{"compound": "(010)-oriented Bi2GaIn8 surface", "space_group": "Immm", "system": "8.0 Å film", "method": "PBEsol", "remark": "doubtful", "density of states within about 0.2 eV of the Fermi level [states/eV per atom]": 0.419}
{"compound": "AgHfSc", "system": "thin (001)-oriented layer, about 12 Å thick ({001} on the underlying tetragonal axes)", "method": "r2SCAN", "density of states within about 0.2 eV of the Fermi level [states/eV per atom]": 1.462}
{"compound": "(101)-oriented CaGeTa surface", "space_group": "P4/nmm", "system": "14.3 Å film", "method": "LDA", "density of states within about 0.2 eV of the Fermi level [states/eV per atom]": 0.633}
{"compound": "TiNbGe", "space_group": "I4/mmm", "system": "(001) surface, 14.2 Å film", "method": "r2SCAN", "density of states within about 0.2 eV of the Fermi level [states/eV per atom]": 0.725}
{"compound": "(100)-oriented MoNi2Pt surface", "space_group": "I-4m2", "system": "5.4 Å film", "method": "BEEF-vdW", "density of states within about 0.2 eV of the Fermi level [states/eV per atom]": 1.202}
{"compound": "(10-10)-oriented La2Sr surface", "space_group": "P-3m1", "system": "6.6 Å film", "method": "r2SCAN", "density of states within about 0.2 eV of the Fermi level [states/eV per atom]": 1.504}
{"compound": "InNSr", "space_group": "P4/nmm", "method": "r2SCAN", "density of states within about 0.2 eV of the Fermi level [states/eV per atom]": 0.164}
{"compound": "ZrSi2-type hafnium digermanide", "method": "PBEsol", "density of states within about 0.2 eV of the Fermi level [states/eV per atom]": 0.278}
{"compound": "W5Mo4", "space_group": "C2/m", "method": "HSE06", "density of states within about 0.2 eV of the Fermi level [states/eV per atom]": 0.361}
{"compound": "(110)-oriented Ir3Se2Te4 surface", "space_group": "C2/m", "system": "3.9 Å film", "method": "PBEsol", "density of states within about 0.2 eV of the Fermi level [states/eV per atom]": 0.634}
{"compound": "TaNb11", "space_group": "Immm", "system": "(001) surface, 9.8 Å film", "method": "HSE06", "density of states within about 0.2 eV of the Fermi level [states/eV per atom]": 0.670}
{"compound": "CoMnS2", "space_group": "P-4m2", "system": "nanosheet, 3 layers", "method": "r2SCAN+rVV10", "density of states within about 0.2 eV of the Fermi level [states/eV per atom]": 0.580}
{"compound": "MgPd2Zr", "space_group": "Fm-3m", "method": "LDA", "density of states within about 0.2 eV of the Fermi level [states/eV per atom]": 0.655, "mean Fermi velocity [10⁵ m/s]": 5.093}
{"compound": "MnPdTe2", "space_group": "R3m", "system": "nanosheet, 1 layer", "method": "rVV10", "density of states within about 0.2 eV of the Fermi level [states/eV per atom]": 0.554, "spin polarisation near the Fermi level [%]": 49.33, "largest spin moment on one atom [μB]": 3.686}
{"compound": "PtS4Y5", "space_group": "I4/mmm", "method": "HSEsol", "density of states within about 0.2 eV of the Fermi level [states/eV per atom]": 0.402}
{"compound": "(100)-oriented Ag2AsSbSr surface", "space_group": "P4/nmm", "system": "11.5 Å film", "method": "HISS", "density of states within about 0.2 eV of the Fermi level [states/eV per atom]": 0.370}
{"compound": "(10-10)-oriented Al6FeSi2 surface", "space_group": "P-62m", "system": "5.8 Å film", "method": "PBEsol", "density of states within about 0.2 eV of the Fermi level [states/eV per atom]": 0.459, "spin polarisation near the Fermi level [%]": -4.86, "largest spin moment on one atom [μB]": 0.390}
{"compound": "(100)-oriented AuCu2NiSn2 surface", "space_group": "C2/m", "system": "19.5 Å film", "method": "vdW-DF2", "density of states within about 0.2 eV of the Fermi level [states/eV per atom]": 0.411}
{"compound": "(11-20)-oriented AlB2-type uranium disilicide surface", "system": "8.0 Å film", "method": "r2SCAN", "density of states within about 0.2 eV of the Fermi level [states/eV per atom]": 0.831, "spin polarisation near the Fermi level [%]": 24.53, "largest spin moment on one atom [μB]": 2.397}
{"compound": "Ta2RuPt", "space_group": "I4/mmm", "system": "(100) surface, 6.1 Å film", "method": "PBEsol", "density of states within about 0.2 eV of the Fermi level [states/eV per atom]": 1.055}
{"compound": "NiAs-type NbS", "space_group": "P63/mmc", "system": "(10-10) surface, 8.5 Å film", "method": "mBEEF", "density of states within about 0.2 eV of the Fermi level [states/eV per atom]": 0.529}
{"compound": "(100)-oriented AlPd2 surface", "space_group": "Pnma", "system": "10.8 Å film", "method": "HSE06", "density of states within about 0.2 eV of the Fermi level [states/eV per atom]": 0.299}
{"compound": "MoRu7", "space_group": "P-6m2", "system": "(11-20) surface, 5.4 Å film", "method": "HISS", "density of states within about 0.2 eV of the Fermi level [states/eV per atom]": 0.793}
{"compound": "Ti4C2GeSn", "space_group": "P-6m2", "system": "(11-20) surface, 4.7 Å film", "method": "r2SCAN", "density of states within about 0.2 eV of the Fermi level [states/eV per atom]": 0.492}
{"compound": "(11-20)-oriented BiC2InNb4 surface", "space_group": "P-6m2", "system": "8.1 Å film", "method": "PBEsol", "density of states within about 0.2 eV of the Fermi level [states/eV per atom]": 0.671}
{"compound": "BaPd2Sb2", "system": "(100) film, about 7 Å thick", "method": "optB88-vdW", "density of states within about 0.2 eV of the Fermi level [states/eV per atom]": 0.708}
{"compound": "AuAg8", "space_group": "I4/mmm", "system": "(110) surface, 18.2 Å film", "method": "HSE06", "density of states within about 0.2 eV of the Fermi level [states/eV per atom]": 0.218}
{"compound": "(11-20)-oriented Cu2Pt surface", "space_group": "P-3m1", "system": "8.0 Å film", "method": "HSE12s", "density of states within about 0.2 eV of the Fermi level [states/eV per atom]": 0.384}
{"compound": "Mn3Sb2", "space_group": "R-3m", "system": "(10-11) surface, 4.5 Å film", "method": "vdW-DF-cx+SOC", "remark": "doubtful", "density of states within about 0.2 eV of the Fermi level [states/eV per atom]": 0.799, "largest spin moment on one atom [μB]": 3.036, "largest orbital moment on one atom, in size [μB]": 0.041}
{"compound": "Ag3Au4In2", "system": "thin (001)-oriented layer, about 8 Å thick (on the ordered crystal's own axes), with Cu for the outermost Ag", "method": "PBEsol", "density of states within about 0.2 eV of the Fermi level [states/eV per atom]": 0.310}
{"compound": "Po (polonium)", "space_group": "Pm-3m", "system": "(110) surface plane, 11.7 Å film", "method": "HSE12s", "remark": "doubtful", "density of states within about 0.2 eV of the Fermi level [states/eV per atom]": 0.473}
{"compound": "(010)-oriented CHf3N2Nb surface", "space_group": "Imm2", "system": "6.8 Å film", "method": "r2SCAN", "density of states within about 0.2 eV of the Fermi level [states/eV per atom]": 0.373}